RbHgF3(100) on top of Ba2SnO4(001)
functional: r2SCAN+rVV10 with HSE06 band edges
valence offset (film less substrate): -0.30 eV
conduction offset (film less substrate): -2.50 eV

Cd replacing Al or Ga at the interface of AlN grown on GaN(0001), incorporated dose: 2.85x10^14 at/cm2
functional: DFT-r2SCAN
energy relative to the main interface site (in place of Ga, in the interior of GaN): 0.07 eV
energy relative to the main interface site (in place of Ga, in the fifth atomic layer of GaN): 0.05 eV
energy relative to the main interface site (in place of Ga, in the third atomic layer of GaN): 0.02 eV
energy relative to the main interface site (in place of Ga, in the first atomic layer of GaN): 0.01 eV
energy relative to the main interface site (in place of Al, in the second atomic layer of AlN): 0.00 eV
energy relative to the main interface site (in place of Al, in the interior of AlN): 0.16 eV